Computed values

Q: What does HSE06 give for BaInO2F (space group P4/mmm)?
A: The calculated minimum direct energy gap is 3.67 eV.